Calculated properties

We ran r²SCAN+rVV10 on Fr2CuMnS4 (Fddd) and found that its magnitude of the Mn spin magnetic moment with spin-orbit coupling is 2.10 μ_B and its total spin magnetic moment with spin-orbit coupling is 2.00 μB per formula unit.
We ran r²SCAN+U on NaCuPtO4 (C2/m) and found that its Cu–O nearest-neighbor distance is 1.87 Å, its Pt–O nearest-neighbor distance is 1.98 Å and its Na–O nearest-neighbor distance is 2.17 Å.
When BiAgLi2 (F-43m) is calculated with r²SCAN, the DOS at the Fermi level is 0.008 per eV per atom.
We ran r²SCAN+rVV10 on SrTeS2 (C2/c) and found that its average electron effective mass is 0.33 m₀.
We ran r²SCAN+U+rVV10 on VRb2Br4 (I4/mmm) and found that its V–Br nearest-neighbor distance is 2.63 Å and its Rb–Br nearest-neighbor distance is 3.37 Å.
We ran r²SCAN on Bi3AgBa4O12 (Im-3m) and found that its real dielectric function ε1(633 nm) is 4.3 and its imaginary part of the relative permittivity at 633 nm is 3.1.
When TiMg2Sc2 (I4/mmm) is calculated with r²SCAN, the reflectivity (450 nm) is 54 %, the reflectivity (550 nm) is 64 %, the reflectivity (633 nm) is 63 % and the reflectivity (650 nm) is 63 %.
We ran HSE on NpCr2Ba3O9 (P-3m1) and found that its calculated minimum direct band gap is 2.73 eV.
We ran r²SCAN on RuNiP6 (C2/m) and found that its volume-normalised absorption cross-section of a small spherical particle in water over 400–700 nm is 6.6 μm²/μm³ and its volume-normalised absorption cross-section of a small spherical particle in water over 700–1350 nm is 1.6 μm²/μm³.
We ran r²SCAN+rVV10 on AgPdBaSb2 (P4/nmm) and found that its electronic density of states N(EF) with SO coupling is 0.42 per eV per atom.
When Ti4Sb2P (Pbam) is calculated with r²SCAN, the ρλ figure of merit along the worst transport axis is 38.4 ×10⁻¹⁶ Ω m².
We ran r²SCAN on Hf6C3O2N (C2/m) and found that its Hf 5d electron count per atom (filled states) is 2.6, its occupied Hf 5d band center relative to the Fermi level is -4.37 eV, its C 2p electron count per atom (filled states) is 3.4, its occupied C 2p band center relative to the Fermi level is -4.21 eV, its O 2p electron count per atom (filled states) is 4.9 and its occupied O 2p band center relative to the Fermi level is -7.07 eV.